First-principles data

When Nb5Mo4 (I4/mmm) is calculated with SevenNet-l3i5 (machine-learned potential), the polycrystalline shear modulus in the Voigt-Reuss-Hill approximation is 30.39 GPa, the E_Hill is 86.92 GPa, the single-crystal elastic constant C11 is 269.6 GPa, the single-crystal elastic constant C12 is 175.1 GPa, the single-crystal elastic constant C13 is 175.4 GPa and the single-crystal elastic constant C33 is 271.9 GPa.

When CuAuCs2TeSe (P1, no. 1) is calculated with DFT-HSE06, the polycrystalline shear modulus in the Voigt-Reuss-Hill approximation is 5.11 GPa, the E_Hill is 13.46 GPa, the ν_VRH is 0.317, the speed of sound (longitudinal, polycrystalline) is 1.995 km s⁻¹, the vt (polycrystal) is 1.034 km s⁻¹ and the Debye temperature ΘD from the average sound velocity is 98.79 K.

When Zn5Te3Se2 (C2) is calculated with PET-MAD-S 1.6 (machine-learned potential), the polycrystalline shear modulus in the Voigt-Reuss-Hill approximation is 26.18 GPa, the E_Hill is 67.14 GPa, the highest Γ-point phonon frequency of the simulation cell is 210.1 cm⁻¹, the ν_VRH is 0.282, the speed of sound (longitudinal, polycrystalline) is 3.950 km s⁻¹ and the vt (polycrystal) is 2.176 km s⁻¹.

When IrY2Si2 (P4/mbm, no. 127) is calculated with SevenNet-0 (machine-learned potential) (remark: doubtful: the cell is unstable against strain in DFT), the polycrystalline shear modulus in the Voigt-Reuss-Hill approximation is 41.94 GPa, the E_Hill is 114.3 GPa, the single-crystal elastic constant C11 is 169.9 GPa, the single-crystal elastic constant C12 is 137.4 GPa, the single-crystal elastic constant C13 is 104.8 GPa and the single-crystal elastic constant C33 is 212.9 GPa.

We ran PET-OMAD-S (machine-learned potential) on Ru2WTa3 (Imma, no. 74) and found that its polycrystalline shear modulus in the Voigt-Reuss-Hill approximation is 97.22 GPa, its E_Hill is 258.3 GPa, its ν_VRH is 0.328, its speed of sound (longitudinal, polycrystalline) is 4.839 km s⁻¹, its vt (polycrystal) is 2.447 km s⁻¹ and its Debye temperature ΘD from the average sound velocity is 325.2 K.

When In4ScN5 (I4/m, no. 87) is calculated with MACE-MPA-0 (machine-learned potential), the polycrystalline shear modulus in the Voigt-Reuss-Hill approximation is 92.49 GPa, the E_Hill is 235.5 GPa, the single-crystal elastic constant C11 is 280.8 GPa, the single-crystal elastic constant C12 is 113.7 GPa, the single-crystal elastic constant C13 is 124.6 GPa and the single-crystal elastic constant C33 is 269.3 GPa.

We ran PET-OMat-S (machine-learned potential) on GaZnNi2Sc4 (R-3m, no. 166) and found that its polycrystalline shear modulus in the Voigt-Reuss-Hill approximation is 33.98 GPa, its E_Hill is 90.54 GPa, its single-crystal elastic constant C11 is 139.3 GPa, its single-crystal elastic constant C12 is 69.26 GPa, its single-crystal elastic constant C13 is 61.70 GPa and its single-crystal elastic constant C33 is 146.1 GPa.

We ran SevenNet-l3i5 (machine-learned potential) on RhAg2Sc3Ge3 (Amm2, no. 38) and found that its polycrystalline shear modulus in the Voigt-Reuss-Hill approximation is 37.47 GPa, its E_Hill is 100.9 GPa, its highest Γ-point phonon frequency of the simulation cell is 228.1 cm⁻¹, its ν_VRH is 0.347, its speed of sound (longitudinal, polycrystalline) is 4.832 km s⁻¹ and its vt (polycrystal) is 2.339 km s⁻¹.